First-principles data

## FrKNaSb [P-3m1], on the lattice of FrRbNaSb
GGA-PBEsol results
C33: 6.34 GPa
C44: 7.23 GPa
ν (Hill average): 0.207
longitudinal wave velocity of the polycrystalline aggregate: 2.051 km/s
polycrystalline transverse sound velocity: 1.247 km/s
Debye temperature derived from elastic moduli: 116.8 K

## AlHf2NbO8 [I-4m2], -0.8% biaxial strain in the (001) plane
HSE results
average volume per atom: 12 Å³/atom

## MgAg2ZrSe4 [I-4]
AM05 results
theoretical minimum direct band gap: 1.916 eV

## ordered Mg0.5Zn0.5In [R-3m, No. 166]
GGA-PBEsol results
C44: 24.02 GPa
ν (Hill average): 0.332
longitudinal wave velocity of the polycrystalline aggregate: 3.476 km/s
polycrystalline transverse sound velocity: 1.744 km/s
Debye temperature derived from elastic moduli: 209.4 K